| compound | space group | case | theory | remark | result |
|---|---|---|---|---|---|
| monoclinic HfO2 | P21/c | F on O's site next to Lu on Hf's site, charge +1, spin 1/2, on the O site with 3 Hf at a mean 2.08 Å, about C1 symmetry, nucleus: F with 2 Hf at 2.11 to 2.27 Å and 1 Lu at 2.22 Å, part of the defect, 2.8 Å from the atom with the most spin | r2SCAN on HSE06 geometries | - | atomic spin population (Voronoi partitioning) 0.000 electrons |
| amorphous InZnO_x (In/Zn = 1/1) | - | O atom (bonded to 4 In at 2.13 to 2.34 Å), sample 6, generated by quenching, no defect introduced | LAK on r2SCAN geometries | such values missed their lab check; a learned potential made the glass | ¹⁷O QCC (C_Q) -2.64 MHz |
| Si$_{2}$Cl$_{6}$* → 2 SiCl$_{3}$* on I-precovered, Si-terminated NbSi$_{2}$(10-12) (5.2 I nm⁻²) | - | periodic surface cell of 1.53 square nanometres | harmonic transition-state theory on r2SCAN+rVV10//rev-vdW-DF2 | the same calculation in rev-vdW-DF2 missed its lab check on clean surfaces' barriers; only an estimate, as no saddle converged; may be too fast, as any rise to the separated fragments isn't counted | log10 k$_{fwd}$ (s⁻¹) at 200 °C -6.4; log10 k$_{fwd}$ (s⁻¹) at 300 °C -3.2; log10 k$_{fwd}$ (s⁻¹) at 400 °C -0.9; log10 of the unblocked reaction probability per gas-surface encounter at 300 °C (no blocking by the layer) -15.2 |
| α-cristobalite SiO$_{2}$(101) slab bearing 4.9 single silanols (≡Si-OH) per square nanometer of surface | - | gain peak (mostly the O-H stretch of hydrogen-bonded OH bonded to Si) in the infrared difference spectrum (after less before, reacting groups only, field normal to the surface, 20 cm-1 line width) of the step O-Ru(EtCp)* + N2H4 → O-Ru(NHNH2)* + EtCpH (earlier: Ru(EtCp)(dmpd) binds at O-H and loses dmpd as Hdmpd; dmpd = 2,4-dimethylpentadienyl), slab model with a cell area of 1.6 nm² | r2SCAN+rVV10 | such values missed their lab check in r2SCAN+rVV10; the product may have lower forms | ω$_{harm}$ 2637 cm^-1 |